First-principles data

We ran r²SCAN+rVV10 with HSE06 band edges on the orthorhombic silicon diselenide (010)/orthorhombic molybdenum trioxide (100) heterojunction and found that its hole barrier from SiSe₂ into MoO₃ is 2.56 eV and its electron barrier from MoO₃ into SiSe₂ is 2.02 eV. When the antifluorite sodium oxide (111)/orthorhombic indium monosulfide (010) heterojunction is calculated with r²SCAN+rVV10 with HSE06 band edges, the hole barrier from Na₂O into InS is 0.84 eV and the electron barrier from InS into Na₂O is 2.54 eV. We ran r²SCAN+rVV10 on I4/mcm W2B(001) on R-3 La4Ti3O12(10-14) (remark: this method failed a lab check: work of separation) and found that its ideal work of separation (W_sep) is 1.60 J/m^2. When 1L-titanium nitride bromide/1L-Mo₀.₂₅W₀.₇₅Te₂ is calculated with HSE06 with r²SCAN's spin-orbit shift (remark: unreliable, as it has next to no gap), the calculated band gap of Mo₀.₂₅W₀.₇₅Te₂ is 1.223 eV and the calculated band gap of TiNBr is 1.597 eV. When tetragonal palladium(II) selenide (110) covered by tetragonal tin dioxide (110) is calculated with r²SCAN+rVV10, the shortest nearest-neighbour distance across the interface is 1.85 Å. We ran r²SCAN+rVV10 on molybdenum(110) bonded to zirconia(100) (polar orthorhombic hafnia type) and found that its interfacial spacing d is 1.48 Å. When Ge substituting for Si at the Ti₅Si₃(10-11)/Si(001) interface (1.69×10¹⁴ per cm²) is calculated with DFT (r2SCAN) (remark: an idealized interface; this method failed its lab check), the ΦBn is 0.10 eV and the Schottky barrier height for holes is 0.68 eV. When potassium(110) bonded to CrB-structured yttrium monosilicide (010) is calculated with r²SCAN+rVV10, the separation work is 0.57 J/m^2, the interfacial work of adhesion (bounded above by 2γ of the metal) is 0.26 J/m^2, the equilibrium wetting angle θeq is 0 deg and the interfacial spacing d is 3.22 Å. When P21/c MoO2(010) on R-3m Bi2Se3(0001) is calculated with r²SCAN+rVV10 with HSE06 band edges (remark: this method failed a lab check: a barrier's change between two metals on one substrate), the p-type Schottky barrier is 0.11 eV. We ran r²SCAN+rVV10 on molybdenum(110) bonded to matlockite-structured lanthanum oxybromide (001) (remark: this method failed a lab check: a work of adhesion's change between two substrates) and found that its separation work is 0.62 J/m^2, its interfacial work of adhesion (bounded above by 2γ of the metal) is 0.62 J/m^2 and its equilibrium wetting angle θeq is 145 deg. We ran DFT (r2SCAN) on CoSi₂/Si(001) contact with the sevenfold interface structure and B dopant atoms on interfacial Si sites (1.69×10¹⁴ per cm²) (remark: another sort of site lies lower; an idealized interface; this method failed its lab check) and found that its ΔφBn, doped minus clean interface is 0.21 eV. When single-layer bismuth selenide supported on tin(100) is calculated with r²SCAN+rVV10, the rigid work of separation is 0.400 J/m^2, the height of the monolayer above the substrate surface is 3.152 Å, the work function Φ of the contact is 4.200 eV and the vacuum level (VL) shift due to the added sheet is 0.461 eV. When single-layer WSSe (S side down) supported on vanadium ditelluride is calculated with r²SCAN+rVV10, the rigid work of separation is 0.286 J/m^2, the height of the monolayer above the substrate surface is 3.537 Å, the work function Φ of the contact is 4.829 eV and the vacuum level (VL) shift due to the added sheet is -0.648 eV. When YPt2 on Si(001) is calculated with r²SCAN with HSE06 band edges (remark: this method failed its lab check), the n-type Schottky barrier is 0.50 eV and the p-type Schottky barrier is 0.62 eV. We ran hybrid DFT (HSE06) on the cubic cadmium sulfide (110)/tetragonal InGaP₂(100) [zincblende (110)] heterojunction (remark: not checked against measurements) and found that its hole barrier from CdS into InGaP₂ is -1.04 eV and its electron barrier from InGaP₂ into CdS is -0.73 eV. We ran r²SCAN with hybrid band edges on the scandium oxide/gallium nitride interface (remark: a learned potential made the glass; this method failed a lab check: barrier for electrons) and found that its electron barrier from GaN into Sc₂O₃ is 1.555 eV. In the lab, the interface of GaN with Sc2O3 shows a conduction band offset of 2 eV (Sc2O3's edge is the higher, pulsed laser deposited film, XPS). When a La₂Sn₅/gallium arsenide (100) Schottky junction is calculated with r²SCAN with HSE06 band edges (remark: this method failed its lab check), the n-type Schottky barrier is 0.40 eV and the p-type Schottky barrier is 0.83 eV. We ran DFT (r2SCAN) on a molybdenum disilicide/silicon(100) Schottky junction, with interfacial Cl and found that its specific interfacial energy is 1.63 J/m^2. When orthorhombic Gd₃GaO₆(110) covered by A15 Nb₃Te(110) is calculated with r²SCAN+rVV10, the shortest nearest-neighbour distance across the interface is 2.03 Å and the interface dipole is 1.52 eV. When Ga in place of Ge at the interface of NiGe(212) on Ge(001) (1.55×10¹⁴ per cm²) is calculated with DFT (r2SCAN) (remark: the Fermi level reaches a band edge; an idealized interface; this method failed its lab check), the ΦBn is 0.36 eV and the Schottky barrier height for holes is 0.00 eV. When I4/mcm V5Si3(110) on I41/amd GdVO4(100) is calculated with r²SCAN+rVV10 (remark: this method failed a lab check: work of separation), the ideal work of separation (W_sep) is 1.92 J/m^2. We ran r²SCAN+rVV10 on Fm-3m Co2FeAl(110) on P-4m2 InGaP2(100) [zincblende (110)] and found that its shortest nearest-neighbour distance across the interface is 2.16 Å and its interface dipole is 0.33 eV. We ran r²SCAN with hybrid band edges on amorphous Sn0.6Ta0.4O2.2 on 4H-SiC (remark: a learned potential made the glass) and found that its hole barrier from 4H-SiC into Sn₀.₆Ta₀.₄O₂.₂ is 2.214 eV. We ran r²SCAN+rVV10 on cubic gallium phosphide (111)B covered by rhombohedral yttrium oxyfluoride (0001) and found that its ideal work of separation (W_sep) is 0.53 J/m^2, its shortest nearest-neighbour distance across the interface is 1.89 Å and its interface dipole is -0.61 eV.